DD-r2SCANH predicts that KBaP (F-43m) has a calculated band gap of 2.19 eV.
r2SCAN0 gives Ag2CdSiSe3Te (Cm) (P = 1.5 GPa) a calculated E_g^dir of 2.189 eV.
When FePd3 (Cu3Au type (L1_2), Pm-3m) is measured, the saturation moment per atom is 0.975 μB. r2SCAN predicts that L12 FePd3 (ferromagnetic) has a net magnetization of 1.11 μ_B/atom.
PET-MAD-S 1.6 (machine-learned potential) predicts that Zr3TiTa2Ge4 (Amm2) has a cell volume per atom of 17.8 Å^3/atom.
HSE06+D3(BJ) gives Sb2AsSe2 (C2/m) a calculated E_g^dir of 0.485 eV.
HSE06 predicts that Cr2AsTe6 (P-31m) (on the lattice of Cr2SbTe6) has a net magnetization of 0.40 μ_B/atom.
LDA gives hcp Ar (P6_3/mmc) a cell volume per atom of 30.0 Å^3/atom.
GW (G0W0 from PBE) predicts that InGaAlP3 (P3m1) has a calculated E_g^dir of 1.830 eV.
AM05 predicts that Ni2Si (P63/mmc) (on the lattice of Pd2Si) has a density of states within about 0.2 eV of the Fermi energy of 0.791 states/eV per atom and a maximum local spin moment of 0.000 Bohr magnetons.
N12 gives In4AlP2Sb3 (C2) (remark: doubtful: it includes the strain energy of another functional's geometry) a formation energy per atom of 0.12 eV atom⁻¹.
rVV10 predicts that TiZr3SSe7 (P3m1) ((0001) plane strained biaxially by +2.4%) has an E_strain of 10.52 meV atom⁻¹ and a direction-averaged in-plane stress σ_ip (positive for tension) of 2.763 GPa.
r2SCAN predicts that Cu4Al (P2_13) ((110) plane strained biaxially by -1%) has an E_strain of 2.032 meV atom⁻¹ and a direction-averaged in-plane stress σ_ip (positive for tension) of -2.332 GPa.